compound  symmetry  system  experiment  theory  remark  result
(1 1 1) PdPt<sub>3</sub> surface  Pm-3m  4.6 Å film  -  LDA  doubtful: it includes the strain energy of another functional's geometry  surface energy 2.1 J/m^2
(1 0 0) SrCaTi<sub>2</sub>O<sub>6</sub> surface  I-42m  8.2 Å film  -  PBE  -  VBM depth below vacuum 6.1 eV
(11-20) theta-TaN surface  -  4.4 Å film  -  LDA  -  electronic DOS in a window of about ±0.2 eV centered on the Fermi energy 0.961 states/eV per atom
SnSi<sub>2</sub>Ge<sub>3</sub>  I-4m2  neutral V<sub>Si</sub>, 30-atom cell  -  PBEsol  -  average outward displacement of the defect's nearest neighbors -0.430 Å; displacement d<sub>max</sub> of the most displaced host atom 0.607 Å
B19 TiPt  Pmma  Zn substituting for Pt, 1 in 16  -  r2SCAN  -  electronic DOS in a window of about ±0.4 eV centered on the Fermi energy 0.882 states/eV per atom
Mn3Pd3Si2Ge  P-6  -  -  LDA  -  calculated density 8.422 g/cm3; average nearest-neighbor distance 2.440 Å; a 6.392 Å; unit-cell edge length c 3.415 Å; average distance from Ge to its 9 nearest neighbors 2.558 Å; average distance from Si to its 9 nearest neighbors 2.471 Å
bcc Fe  Im-3m  (001) surface, 11.3 Å film  Fe (δ, Im-3m): mean surface energy 2.08 J/m² (solid at melting point)  EAM (force field)  -  surface energy 1.7 J/m^2
(0 1 0) Pt<sub>2</sub>GeSi surface  P2<sub>1</sub>/m  7.3 Å film  -  PBE  -  electronic DOS in a window of about ±0.2 eV centered on the Fermi energy 0.374 states/eV per atom
SnGe<sub>3</sub>Se<sub>2</sub>Te<sub>2</sub>  R3m  -  -  B3LYP  -  calculated width of the largest electronic gap close to E<sub>F</sub> 1.263 eV; calculated E<sub>gap</sub> (HOMO-LUMO) 1.263 eV
(0 1 0) TaNbAl<sub>6</sub> surface  C2/m  7.7 Å film  -  PBEsol  -  work function φ 4.4 eV
In<sub>6</sub>Te<sub>3</sub>SeS<sub>2</sub>  -  nanosheet  -  WC  doubtful  VBM depth below vacuum 5.4 eV
PtAu  P-6m2  (11-20) surface, 9.7 Å film  -  PBE  -  work function φ 5.1 eV